Simulation summary

We ran rev-vdW-DF2 on the band of the symmetric Si-H stretch of SiH2 bonded to C and Si (one mode per cell) at the reacting site before the step SiH2CH3* → SiH* + CH4(g) (at two bonded surface atoms (Si-SiH2CH3 and Si-H)) on otherwise hydrogen-covered silicon (110) face (slab model with a cell area of 1.3 nm²) (remark: not checked against measurements) and found that its infrared intensity (per cell, field normal to the surface) is 5.3 km/mol.

We ran PBEsol on the band of the O-H stretch of weakly hydrogen-bonded OH bonded to Si (the lower in wavenumber of 2 such; one mode per cell) at the reacting site before the step O-HfCl3* + N2H4 → O-HfCl2(NHNH2)* + HCl (earlier: HfCl4 binds at O-H and loses Cl as HCl) on (101) surface of α-cristobalite SiO₂ with 4.9 Q³ silanols/nm² (slab model with a cell area of 1.6 nm²) (remark: not checked against measurements) and found that its infrared intensity (per cell, field normal to the surface) is 130 km/mol.

We ran PBEsol on the band of the antisymmetric Mo-F stretch of F bonded to Mo (mixed with the motion of the slab's own bonds; the higher in wavenumber of 2 such; 2 modes per cell) at the reacting site after the step N-MoF5* + NH3 → N-MoF4(NH2)* + HF (earlier: MoF6 binds at N-H and loses F as HF; one surface proton had also moved) on β-Si3N4(0001) with 6.0 NH2 and 6.0 NH per nm² (1.5 nm² cell) (remark: not checked against measurements; the product may have lower forms; less sure, as it couples to atoms that were held) and found that its infrared intensity (per cell, field normal to the surface) is 61 km/mol.